With transition-state theory on rev-vdW-DF2//r2SCAN+rVV10, we obtain for the reaction O-H* + InMe3 → O-InMe2* + CH4 (InMe3 = trimethylindium) at a full inhibitor layer of (dimethylamino)trimethylsilane (bound by SiMe3(NMe2) + H* → SiC3H9* + C2H7N; 2.8 per nm²) on amorphous SiO2 with 4.1 OH/nm² (cell footprint 1.45 nm², gas pressure set to 10 Pa) (remark: not checked against measurements; one patch of a glass that a learned potential made; the slab has a lower form; with estimated vibrations) an Arrhenius activation energy of the reaction from the adsorbed state at 250 °C of 1.24 eV, a log10 of the forward rate constant from the adsorbed state (s⁻¹) at 250 °C of -2.4, a log10 of the rate constant of the reverse reaction in s⁻¹ at 250 °C of -3.4 and a log10 of the reaction probability per impingement at T = 250 °C of -15.7.